First-principles data

Within r2SCAN ΔSCF on r2SCAN+rVV10 geometries, a surface Pd atom (bonded to 9 Pd, and to Cl and Mo of the adsorbate; 0.1 Å above the adsorbate-free surface's top heavy atom) beside the adsorbed product of the step MoO2Cl2 → MoO2Cl* + Cl* on bare Pd(111) (coverage 0.95 per nm²) (remark: its lab check passed, but had no case like this; the product may have lower forms) is found to have a binding energy of the Pd 3d5/2 photoemission line (zero at the Fermi level, calibrated using one measured line) of 335.26 eV, a Pd 3d5/2 binding energy shift relative to the substrate peak of 0.17 eV, an initial-state Pd 3d5/2 chemical shift referenced to the substrate signal of -0.06 eV and a final-state (screening) contribution to the Pd 3d5/2 binding energy shift from the substrate line of 0.23 eV.
Within RPBE ΔSCF on r2SCAN+rVV10 geometries, a Pd atom (bonded to 4 O) of gaseous bis(hexafluoroacetylacetonato)palladium (Pd(hfac)2) (free gas-phase molecule) (remark: its lab check passed, but lacked some of these elements; its calibration, in a metal, may not carry over; functionals disagree widely; less sure for a transition metal in a compound) is found to have a Pd 3d5/2 binding energy (referenced to the vacuum level, calibrated to one measured line) of 344.52 eV.